Simulation summary

formula & functional & remark & result \\
\hline
Fm-3m ZrN (100)/Cmce Ta3I7 (001) & r2SCAN+rVV10 & - & minimum atom–atom distance between film and substrate 3.02 angstrom; dipole potential step across the interface -2.65 eV \\
BiScO3–SrSn0.5Ti0.5O3 heterointerface, pseudomorphic on SrSn0.5Ti0.5O3(001) & a dielectric-dependent hybrid with spin–orbit coupling & this method failed a lab check: barrier for electrons & CBM of the second layer relative to the first layer 0.560 eV \\